First-principles data

| formula | functional | remark | formation energy (against CH4(g) and H2(g)) [eV] |
|---|---|---|---|
| CHCHCHCHC* on Ru(10-15) | RPBE//rev-vdW-DF2 | the same calculation in rev-vdW-DF2 missed its lab check | 5.60 |